clean m-HfO2(-111), surface Hf atom (bonded to 6 O, and to N of the adsorbate; 1.2 Å below the adsorbate-free surface's top heavy atom) beside reacted SiMe3(NHSiMe3) (split into C3H9Si (on O) and C3H10NSi (on Hf)), adsorbed at an areal density of 0.76/nm²; PBEsol ΔSCF on r2SCAN+rVV10 geometries (remark: its lab check passed, but had no case like this; its calibration, in a metal, may not carry over; other products may be lower; less sure for a transition metal in a compound); core-level Hf 4f7/2 binding energy (from the vacuum level of the adsorbate-free surface, calibrated to one measured line): 20.93 eV